Computed values

When ScAlO3 (scandium aluminate) (P4/mbm) is calculated with PBE, the heat of formation is -3.01 eV per atom.

We ran PBE+D3(BJ) on AuInS2 (P3m1) and found that its heat of formation is -0.26 eV per atom.

When ordered W0.5Mo0.5S0.75Se1.25 (P3m1) is calculated with PBE+D3(BJ), the heat of formation is -0.75 eV per atom.

When Mn6IrNiN2 (P4/mmm) is calculated with LDA, the heat of formation is -0.35 eV per atom.

We ran PBE on ordered In0.5Al0.5P (R-3m) (remark: doubtful: it includes the strain energy of another functional's geometry) and found that its heat of formation is -0.16 eV per atom.

We ran r²SCAN on InTlTeSe (Ima2) and found that its heat of formation is -0.57 eV per atom.

When CdHg4ZnSe6 (Cm) is calculated with rVV10 (remark: doubtful: it includes the strain energy of another functional's geometry), the heat of formation is -0.24 eV per atom.

We ran PBEsol on Mn2CoPd (P4/mmm) and found that its heat of formation is 0.00 eV per atom.

We ran PBE+U on Ba3RuCrO7 (I4mm) and found that its heat of formation is -2.54 eV per atom.

When ordered Si0.5Ge2.5P4 (Pm) is calculated with AM05 (remark: doubtful: it includes the strain energy of another functional's geometry), the heat of formation is 0.20 eV per atom.

We ran r²SCAN on Na2YSe2F (Cmmm) and found that its heat of formation is -2.16 eV per atom.

When PdNi3Ge2Si2 (Pm) is calculated with PBEsol, the heat of formation is -0.48 eV per atom.

When SnHfSiO6 (P222_1) (P2221 ordered phase, 100% dissimilar pairs) is calculated with r²SCAN (remark: doubtful: it includes the strain energy of another functional's geometry), the heat of formation is -2.65 eV per atom.

When GaBAsSb (Pmm2) is calculated with PBEsol, the heat of formation is 0.18 eV per atom.

We ran PBE+D3(BJ) on wurtzite boron phosphide and found that its heat of formation is -0.46 eV per atom. As measured, BP (cubic, F-43m) has a formation enthalpy of -27.6 kcal/mol, or -0.598 eV/atom (298 K).

We ran PBE on CsSe2O6 (Fd-3m) and found that its heat of formation is -0.65 eV per atom.

When WSiC2 (P6_3mc) is calculated with PBEsol, the heat of formation is 0.29 eV per atom.

We ran PBE on W4Ag3 (Fmm2) and found that its heat of formation is 0.40 eV per atom.

When In4SbAs3 (P-43m) is calculated with PBE, the heat of formation is -0.19 eV per atom.

We ran optB86b-vdW on ordered In0.75Ga0.25Sb0.5As0.5 (P-4m2) (remark: doubtful: it includes the strain energy of another functional's geometry) and found that its heat of formation is -0.10 eV per atom.

We ran optB88-vdW on AuInI4 (R-3m) and found that its heat of formation is -0.57 eV per atom.

We ran revTPSS on NiAgCu2 (R-3m) (remark: doubtful: it includes the strain energy of another functional's geometry) and found that its heat of formation is 0.14 eV per atom.

We ran PBEsol on Ba2TiMnO6 (Fm-3m) (remark: not the ground state) and found that its heat of formation is -2.80 eV per atom.

When TaSi4C5 (P3m1) is calculated with r²SCAN (remark: doubtful: it includes the strain energy of another functional's geometry), the heat of formation is -0.17 eV per atom.

When NaSrIn3P4 (P-43m) is calculated with PBE+D4, the heat of formation is -0.27 eV per atom.

We ran PBE+U on SrFeInF7 (C2/c) and found that its heat of formation is -3.14 eV per atom.

When ZrNbO4 (P4/mmm) is calculated with PBE, the heat of formation is -2.80 eV per atom.

We ran r²SCAN on Ba2BiTaO6 (P4/mmm) (remark: doubtful: it includes the strain energy of another functional's geometry) and found that its heat of formation is -2.61 eV per atom.

We ran optB88-vdW on γ-Ge3N4 (Fd-3m) and found that its heat of formation is 0.02 eV per atom. In the lab, Ge3N4 (phase not stated) shows a formation enthalpy of -15.7 kcal/mol (298 K).

When HfZrNbN3 (P3m1) is calculated with PBEsol, the heat of formation is -1.73 eV per atom.

We ran PBEsol on ordered Na0.75Li0.25AlO2 (C2) and found that its heat of formation is -2.65 eV per atom.

We ran MS2 on TaW2MoN4 (Amm2) and found that its heat of formation is -0.45 eV per atom.